Pb2ZrTiO6 (R3m), interstitial Ru by HSE06 (remark: a lower state may be missing; less sure for a partly filled d or f shell; the host's gap is unsure; this method missed its lab check) → (5+/4+) charge transition level above the VBM 0.71 eV, (5+/4+) charge transition level below the CBM 3.22 eV, (2+/+) charge transition level above the VBM 2.23 eV, (2+/+) charge transition level below the CBM 1.70 eV, (+/0) charge transition level above the VBM 2.75 eV, (+/0) charge transition level below the CBM 1.18 eV
amorphous In-Ga-Zn-O (In:Ga:Zn = 4:2:3), O atom (neighbours In at 2.01 Å (which has 4 O), In at 2.17 Å (6 O), In at 2.30 Å (6 O), Zn at 2.32 Å (5 O); 2.28 Å from the defect) at an O vacancy (charge +2; the missing O was bonded to 2 In and 1 Zn; nearest metals Zn at 2.0 Å, In at 2.4 Å, In at 2.6 Å, In at 3.1 Å and Zn at 3.1 Å) by LAK on r²SCAN geometries (remark: such values missed their lab check; a learned potential made the glass) → C_Q(¹⁷O) -2.89 MHz, quadrupolar asymmetry parameter ηQ 0.67
H-covered Si(001)-2×1 with unrebonded SB steps, reaction SiHCl(g) + H* → SiH2Cl* (insertion in a surface bond) at a surface Si atom at a step's edge, 4.73 nm² cell by ωB97M-V//r²SCAN+rVV10 with a CCSD(T) cluster correction (remark: not checked against measurements) → reactant adsorption energy (negative if bound) -0.60 eV, reaction energy with the separated reactants as the zero of energy, to the product -2.25 eV
FeI2(CO)⁻ formation through loss of neutral CO in DEA to gaseous FeI2(CO)2 by PBE0-D3(BJ)//ωB97X-D3(BJ) (remark: not checked against measurements; a ground state's spin is unsure) → thermochemical onset at 0 K -2.14 eV
W at the (10-13)[1-210] symmetric tilt grain boundary in hcp Ru, substituting for Ru, 4.5 solute atoms per nm² by r²SCAN + Landauer transport (remark: this method missed its lab check on pure metals' clean boundaries; may not be converged) → RA_doped − RA_clean 0.095 fΩ m², specific resistance 0.414 fΩ m², average reflection probability R 42.1 %, specific Landauer conductance (per unit area) 1.017 ×10¹⁵ S/m²
amorphous Ga-Zn mixed oxide with a molar Ga-to-Zn ratio of 1:5, O atom (bonded to 1 Ga and 3 Zn; 2.87 Å from the defect) at interstitial H (charge -1; as a hydroxyl; nearest metals Zn at 2.4 Å, Zn at 2.4 Å, Zn at 2.6 Å, Zn at 2.6 Å and Zn at 2.7 Å) by HSE06 on r²SCAN geometries (remark: such values missed their lab check; a learned potential made the glass; metals trap two of the electrons, and in HSE06 such forms are almost never as stable as charge +1; includes a lasting rearrangement of the glass) → C_Q(¹⁷O) -1.83 MHz
indium phosphide (F-43m), N_P at the (111) intrinsic stacking fault, 0 charge state, referenced to the corresponding site in the bulk by r²SCAN (VASP) (remark: not checked against measurements) → relative defect energy ΔE at a hexagonal (h) site 0.4 Å from the fault mid-plane towards the anion-polar face 0.001 eV, site energy at 3.0 Å from the fault center toward the cation face (hexagonal stacking) -0.006 eV, E_site (cubic stacking, 3.9 Å from the fault midplane toward the anion face) 0.007 eV, E_site (cubic stacking, 10.7 Å from the fault midplane toward the anion face) 0.001 eV
α-cristobalite SiO2(101) with 4.9 F atoms per nm², ligand transfer F* + AlCl3 → Cl* + AlFCl2, which hands Cl to a top Si atom (originally bonded to 3 O and 1 F), periodic surface cell, 1.63 nm² in area by ωB97M-V//r²SCAN+rVV10 (remark: not checked against measurements) → reactant adsorption energy before reaction (negative means binding) -0.71 eV, reaction energy from the separated reactants to the separated products 0.28 eV, E(adsorbed products) − E(separated reactants) -0.52 eV, desorption energy of the product molecule 0.80 eV